{"compound": "pristine monoclinic HfO₂(001)", "system": "surface O atom (bonded to 2 Hf; accepting an H bond from O; level with the adsorbate-free surface's top heavy atom) beside intact adsorbed H2O2, surface concentration Γ = 0.95 nm⁻²", "method": "r2SCAN+rVV10", "remark": "the surface is metastable, as it has a lower form; at best metastable, as a reacted form is lower; a bond of the surface opens", "d_min(O–Hf) [Å]": 1.98, "length of the longest oxygen–hafnium bond [Å]": 2.07, "H···A distance as acceptor A in O–H···A [Å]": 1.47}